Simulation summary

amorphous SiO2 with 4.1 OH per 100 Å² of surface, reaction O-[C4H12NSi]* + HfCp2Me2 → O-Hf(C5H5)2Me* + [C4H12NSi]Me (HfCp2Me2 = bis(cyclopentadienyl)dimethylhafnium) at a full inhibitor layer of bis(dimethylamino)dimethylsilane (bound by SiMe2(NMe2)2 + H* → SiC4H12N* + C2H7N; 2.1 per nm²), 1.45 nm² cell, gas at 10 Pa; transition-state theory on r²SCAN+rVV10 (remark: not checked against measurements; a higher saddle may lie on the way; from a constrained structure, not a true saddle; one patch of a glass that a learned potential made; the slab has a lower form; with estimated vibrations); base-10 logarithm of the per-site net rate in s⁻¹ at 150 °C, assuming no competing reactions: -27.2; base-10 logarithm of the per-site net rate in s⁻¹ at 250 °C, assuming no competing reactions: -22.5; base-10 logarithm of the per-site net rate in s⁻¹ at 350 °C, assuming no competing reactions: -19.3